DFT results

Cu3PAs (Pmm2) | PBE | formation energy from the elements: 0.08 eV per atom
HfGe$_3$Si$_2$N$_8$ (Pm) | r2SCAN | formation energy from the elements: -0.71 eV per atom
Al$_3$Ga$_2$InAs$_6$ (Pm) | revTPSS (remark: doubtful: it includes the strain energy of another functional's geometry) | formation energy from the elements: -0.35 eV per atom
ZnCdSSe (P3m1) | PET-OMat-S (machine-learned potential) | formation energy from the elements: -0.68 eV per atom
Tl6MnGe2F18 (P-3m1) | PBE+U | formation energy from the elements: -2.47 eV per atom
Hf$_3$Si$_5$C$_8$ (P$\bar{4}$) | LDA | formation energy from the elements: -0.05 eV per atom
GeSb2Te4 (R3m) | SevenNet-0 (machine-learned potential) (remark: doubtful: it includes the strain energy of another functional's geometry) | formation energy from the elements: -0.14 eV per atom; vs experimental value: GeSb2Te4 (layered tetradymite-like, R-3m): formation enthalpy = -79.14 kJ/mol (298 K, silver-saturated, extrapolated from 455-505 K, EMF of galvanic cells)
briartite (FeCu$_2$GeS$_4$) | SevenNet-0 (machine-learned potential) | formation energy from the elements: -0.35 eV per atom
AlNbP2I2 (P2/m) | PBE+D3(BJ) | formation energy from the elements: -0.26 eV per atom
PtVSi (F$\bar{4}$3m) | r2SCAN | formation energy from the elements: -0.56 eV per atom
NbSiC$_2$ (P6$_3$mc) | r2SCAN | formation energy from the elements: 0.03 eV per atom
CrCs$_2$S$_2$ (Ibam) | PET-OMat-S (machine-learned potential) | formation energy from the elements: -0.86 eV per atom
NbIr$_2$RuO$_8$ (Imm2) | LDA | formation energy from the elements: -1.77 eV per atom
CuInSe$_2$ (copper indium diselenide) (R3m) | PBEsol | formation energy from the elements: -0.36 eV per atom; vs experimental value: CuInSe2 (I-42d): formation enthalpy = -200 kJ/mol
NbRuSr$_2$O$_6$ (C2/m) | MACE-MPA-0 (machine-learned potential) | formation energy from the elements: -2.52 eV per atom
VReS3Te (P3m1) | PET-OMat-S (machine-learned potential) (remark: doubtful: it includes the strain energy of another functional's geometry) | formation energy from the elements: -0.40 eV per atom
CdSiO3 (R-3c) | rSCAN | formation energy from the elements: -2.14 eV per atom; vs experimental value: CdSiO3 (phase not stated): formation enthalpy = -284.5 kcal/mol, or -2.467 eV/atom (298 K)
HfRbCsF$_6$ (P3m1) | PET-MAD-S 1.6 (machine-learned potential) | formation energy from the elements: -3.72 eV per atom
KCsNO$_8$Br (I$\bar{4}$m2) | SevenNet-0 (machine-learned potential) | formation energy from the elements: -0.39 eV per atom
Al2B4N5Sb (P3m1) | optB88-vdW (remark: doubtful: it includes the strain energy of another functional's geometry) | formation energy from the elements: -0.72 eV per atom
tetragonal lead titanium oxide | r2SCAN | formation energy from the elements: -2.59 eV per atom; vs experimental value: formation enthalpy = -1195 kJ/mol (298 K)
Ni$_2$BaPAs (I4mm) | LDA | formation energy from the elements: -0.77 eV per atom
TiNbCl6 (Fm-3m) | RPBE | formation energy from the elements: -1.37 eV per atom
KLaAl2As2 (Pm) | PET-OMAD-S (machine-learned potential) | formation energy from the elements: -0.47 eV per atom
NiPt$_3$Si$_4$ (Cmc2$_1$) | SevenNet-0 (machine-learned potential) | formation energy from the elements: -0.64 eV per atom
HfSi$_5$C$_3$Ge$_3$ (Pm) | WC (remark: doubtful: it includes the strain energy of another functional's geometry) | formation energy from the elements: 0.22 eV per atom
SnMoO$_4$ (Pmn2$_1$) | PBEsol | formation energy from the elements: -1.79 eV per atom
Pd$_2$Pt$_2$GeSi$_3$ (Pm) | MACE-MPA-0 (machine-learned potential) | formation energy from the elements: -0.57 eV per atom
AlB2-type zirconium diboride | LDA | formation energy from the elements: -1.09 eV per atom; vs experimental value: formation enthalpy = -323 kJ/mol (298 K)
Hf4BNS2 (P-3m1) | PBE (remark: doubtful: it includes the strain energy of another functional's geometry) | formation energy from the elements: -1.35 eV per atom
ZnSiP$_2$ (zinc silicon phosphide) (P3m1) | PBEsol | formation energy from the elements: -0.18 eV per atom; vs experimental value: ZnSiP2 (I-42d): formation enthalpy = -123.9 kJ/mol
AgSbCl4 (P-1) | PBE+D3(BJ) | formation energy from the elements: -0.59 eV per atom